DFT results

Within PET-OMat-S (machine-learned potential), TbRu2B2 in I4/mmm (uniaxial strain ∥ [110]: -1%) (remark: without LO-TO splitting) is found to have a highest zone-center phonon of 576 cm⁻¹.
Within DFT-LDA, V2W3C2N3 in P-6m2 is found to have a volume of 9 Å³ per atom.
Within r2SCAN meta-GGA, LuAg2 in I4/mmm is found to have a density of 10.79 g/cm³, a mean distance to the nearest neighbour of 2.972 Å, a lattice constant a of 3.633 Å, a lattice constant c of 9.113 Å and a mean distance from the Lu site to its 10 nearest neighbours of 3.000 Å. In experiments on it, a = 3.628, c = 9.113 Å (MoSi2 type).
Within DD-RSH-CAM, CsYSnCl6 in P312 is found to have a calculated smallest direct gap of 6.593 eV.
Cd5S3Te2 in I-4m2 was studied in PET-OMAD-S+D3(BJ) (machine-learned potential), where its volume equals 27 Å³ per atom.
Within PBEsol+DMFT, HfTi2N2 in Immm (P = 7.5 GPa) is found to have a largest lasting moment of a d shell in the paramagnet of 0.072 μB, a largest instantaneous moment of a d shell of 1.503 μB and a mass enhancement of the quasiparticles of 1.134.
KRbNaInF6 in F-43m was studied in LDA+SOC, where its calculated band gap equals 5.6 eV.
Within DFT (PBEsol), ordered Sc0.5Al0.5N in I41/amd (-3% biaxial strain parallel to (110)) is found to have a lowest optical phonon at the zone centre (negative if imaginary) of 142.8 cm⁻¹.
Within DFT-LDA, chalcopyrite-type CuPN2 ((110) plane strained biaxially by -2.4%, remaining dimensions unchanged) is found to have a calculated smallest direct gap of 2.107 eV.
Within DFT (PBEsol), wurtzite BeS in P63mc (at 3 GPa) is found to have a lowest optical phonon at the zone centre (negative if imaginary) of 154.4 cm⁻¹, a mean lattice thermal conductivity at 300 K of 187.9 W/(m K), a lattice thermal conductivity across the c axis at 300 K of 194.8 W/(m K), a lattice thermal conductivity along the c axis at 300 K of 174.1 W/(m K) and a mean lattice thermal conductivity at 300 K with a single isotope of each element of 211.0 W/(m K).
Within DFT (PBEsol), Li4BaN2 in I41/amd (remark: doubtful) is found to have a static dielectric constant of 15.
β-Lu2Si2O7 was studied in r2SCAN meta-GGA, where its mean distance from Lu to its 6 nearest neighbours equals 2.231 Å.
Within HSE06 hybrid DFT, PdSb2 in Pnnm is found to have a density of states within about 0.2 eV of the Fermi level of 0.319 states/eV per atom.
Within DFT (PBEsol), Ti5Rh3 in Im-3m is found to have a density of states within about 0.2 eV of the Fermi level of 1.098 states/eV per atom, a shear modulus (Hill average) of 52.22 GPa, a Young's modulus (Hill average) of 143.2 GPa, an elastic constant C11 of 247.9 GPa, an elastic constant C12 of 154.4 GPa and an elastic constant C44 of 56.20 GPa.
Within PET-MAD-S 1.6 (machine-learned potential), ordered In0.25Ga0.5Al0.25As in P3m1 is found to have a formation energy of -0.4 eV per atom.
ordered In0.5Ga0.5Sb0.75As0.25 in C2 was studied in PBE0 (remark: doubtful: it includes the strain energy of another functional's geometry), where its energy of mixing from InGaAs2 and InGaSb2 in the I-42d structure equals 13.49 meV/atom.